Simulation summary

At the HSE06 on r²SCAN+rVV10 geometries level, polar orthorhombic (Pca21) ZrO2 with Ca on 3.12% of the cation sites and compensating vacancies on 1.56% of the O sites ((111) film at +3% biaxial strain, one quasi-random Zr31CaO63 cell) (remark: not checked against measurements) shows a calculated energy gap (counting any defect levels) of 5.11 eV.
According to PBEsol, a single Mo adatom on one layer of pseudomorphic Cu on Rh(111) (remark: not checked against measurements; the adatom is metastable, as it's lower once it enters or rearranges the surface; it may sink or react before it hops; it's partly embedded in the top layer; the added element's arrangement is assumed) has an exchange-mechanism migration barrier of the adatom at the surface of 0.088 eV.